First-principles data

MgFeNpO6 [#163] by r²SCAN+U -> conduction-band density-of-states effective mass 47 m_e, conduction-band effective DOS at 300 K 8e+21 per cm³, CB1–CB2 separation within the CBM spin channel 0.00 eV, effective mass (holes) 5.0 m_e, hole DOS mass m_dh 5.9 m_e, valence-band effective DOS at 300 K 3.6e+20 per cm³